First-principles data

When gaseous Si(nPr) (name: propylsilicon) is calculated with PBE0-D3(BJ)//ωB97X-D3(BJ) (remark: not checked against measurements), the vertical ionization energy is 7.03 eV, the AIE is 6.65 eV, the vertical electron affinity is 0.87 eV and the VDE of the anion is 1.02 eV.

We ran r²SCAN-D4//ωB97X-D3(BJ) on gaseous HfH (name: hafnium monohydride) (remark: not checked against measurements; includes a large, rough spin-orbit shift) and found that its vertical ionization energy is 6.84 eV and its AIE is 6.78 eV.

When gaseous Rh(OAc)2 (name: bis(acetato)rhodium) is calculated with ωB97M-V//ωB97X-D3(BJ) (remark: not checked against measurements), the vertical ionization energy is 8.98 eV, the vertical electron affinity is 1.51 eV, the adiabatic EA is 1.69 eV and the VDE of the anion is 1.83 eV.

We ran r²SCAN-D4//ωB97X-D3(BJ) on gaseous N2 (name: nitrogen) (remark: this method's mean absolute error is over its lab check's limit) and found that its vertical ionization energy is 15.58 eV.

When gaseous Co(CO)2(NO)(CNMe) (name: dicarbonyl(methyl isocyanide)(nitrosyl)cobalt) is calculated with ωB97M-V//ωB97X-D3(BJ) (remark: spin-contaminated), the vertical ionization energy is 7.29 eV.

We ran ωB97M-V//ωB97X-D3(BJ) on gaseous SiI(NMe2)2 (name: bis(dimethylamido)iodosilicon) (remark: not checked against measurements) and found that its vertical ionization energy is 6.93 eV, its AIE is 5.68 eV, its vertical electron affinity is 1.02 eV, its adiabatic EA is 2.12 eV and its VDE of the anion is 2.89 eV.

We ran r²SCAN-D4//ωB97X-D3(BJ) on gaseous c-C5F10 (name: decafluorocyclopentane) (remark: this method's mean absolute error is over its lab check's limit) and found that its vertical ionization energy is 11.75 eV and its adiabatic EA is 1.01 eV.

We ran B2GP-PLYP-D3(BJ)//ωB97X-D3(BJ) on gaseous TiF2 (name: titanium difluoride) and found that its vertical ionization energy is 8.08 eV.

When gaseous InH(OtBu) (name: (tert-butoxo)hydridoindium) is calculated with B2GP-PLYP-D3(BJ)//ωB97X-D3(BJ) (remark: not checked against measurements), the vertical ionization energy is 7.57 eV, the AIE is 6.63 eV, the vertical electron affinity is 1.31 eV, the adiabatic EA is 1.82 eV and the VDE of the anion is 2.21 eV.

We ran ωB97M-V//ωB97X-D3(BJ) on gaseous WCp(CO)2 (name: dicarbonyl(cyclopentadienyl)tungsten) (remark: not checked against measurements; a ground state's spin is unsure) and found that its vertical ionization energy is 7.19 eV, its AIE is 6.81 eV, its vertical electron affinity is 1.29 eV, its adiabatic EA is 1.47 eV and its VDE of the anion is 1.66 eV.

We ran B2GP-PLYP-D3(BJ)//ωB97X-D3(BJ) on gaseous Ru(OAc)2 (name: bis(acetato)ruthenium) (remark: not checked against measurements) and found that its vertical ionization energy is 8.08 eV, its AIE is 7.85 eV, its vertical electron affinity is 1.10 eV, its adiabatic EA is 1.19 eV and its VDE of the anion is 1.30 eV.

We ran PBE0-D3(BJ)//ωB97X-D3(BJ) on gaseous MoOF2 (name: difluorooxomolybdenum) (remark: not checked against measurements) and found that its vertical ionization energy is 10.10 eV, its AIE is 9.57 eV, its vertical electron affinity is 1.47 eV, its adiabatic EA is 1.55 eV and its VDE of the anion is 1.66 eV.

We ran PBE0-D3(BJ)//ωB97X-D3(BJ) on gaseous CrO3 (name: chromium trioxide) (remark: not checked against measurements; the double hybrid and the other functionals disagree) and found that its vertical ionization energy is 11.87 eV, its vertical electron affinity is 3.62 eV, its adiabatic EA is 3.90 eV and its VDE of the anion is 4.11 eV.

When gaseous SiBrI3 (name: bromotriiodosilane) is calculated with B2GP-PLYP-D3(BJ)//ωB97X-D3(BJ), the vertical ionization energy is 9.32 eV.

We ran B2GP-PLYP-D3(BJ)//ωB97X-D3(BJ) on gaseous PHEt (name: ethylhydridophosphorus) (remark: not checked against measurements) and found that its vertical ionization energy is 8.71 eV, its adiabatic ionisation energy to the rearranged cation is 7.97 eV, its vertical electron affinity is 0.76 eV, its adiabatic EA is 0.88 eV and its VDE of the anion is 0.89 eV.

When gaseous SnMe2Cl2 (name: dichlorodimethyltin) is calculated with CCSD(T)//ωB97X-D3(BJ) (remark: not checked against measurements), the vertical ionization energy is 10.53 eV, the AIE is 9.84 eV, the adiabatic EA is 1.08 eV and the VDE of the anion is 2.83 eV.

We ran PBE0-D3(BJ)//ωB97X-D3(BJ) on gaseous W(PF3)2 (name: bis(trifluorophosphine)tungsten) (remark: not checked against measurements) and found that its vertical ionization energy is 7.69 eV, its vertical electron affinity is 1.81 eV, its adiabatic EA is 2.07 eV and its VDE of the anion is 2.36 eV.

We ran CCSD(T)//ωB97X-D3(BJ) on gaseous HfCl3(NMe2) (name: trichloro(dimethylamido)hafnium) (remark: not checked against measurements) and found that its vertical ionization energy is 9.28 eV, its AIE is 8.66 eV, its adiabatic EA is 0.57 eV and its VDE of the anion is 1.57 eV.

When gaseous La(iPrCp) (name: (isopropylcyclopentadienyl)lanthanum) is calculated with PBE0-D3(BJ)//ωB97X-D3(BJ) (remark: not checked against measurements; a ground state's spin is unsure; not a one-electron transition, so may not be a spectrum's first strong band), the vertical ionization energy is 4.76 eV.

When gaseous TiCp(OMe)3 (name: (cyclopentadienyl)trimethoxotitanium) is calculated with ωB97M-V//ωB97X-D3(BJ) (remark: not checked against measurements), the vertical ionization energy is 8.69 eV, the AIE is 7.95 eV, the adiabatic EA is 0.70 eV and the VDE of the anion is 1.36 eV.

We ran CCSD(T)//ωB97X-D3(BJ) on gaseous SnH3(tBu) (name: (tert-butyl)trihydridotin) (remark: not checked against measurements) and found that its vertical ionization energy is 9.29 eV and its AIE is 8.37 eV.

We ran PBE0-D3(BJ)//ωB97X-D3(BJ) on gaseous Y(OMe) (name: methoxoyttrium) (remark: not checked against measurements) and found that its vertical ionization energy is 5.89 eV and its AIE is 5.83 eV.

We ran ωB97M-V//ωB97X-D3(BJ) on gaseous AlHF (name: fluorohydridoaluminium) (remark: not checked against measurements) and found that its vertical ionization energy is 8.40 eV, its vertical electron affinity is 1.07 eV, its adiabatic EA is 1.37 eV and its VDE of the anion is 1.57 eV.

We ran B2GP-PLYP-D3(BJ)//ωB97X-D3(BJ) on gaseous GeH2(SMe2) (name: (dimethyl sulfide)dihydridogermanium) (remark: not checked against measurements) and found that its vertical ionization energy is 7.82 eV, its AIE is 7.14 eV, its EA (adiabatic, anion made up of loosely associated fragments) is 0.28 eV and its VDE of the anion (dissociated into weakly bound fragments) is 1.31 eV.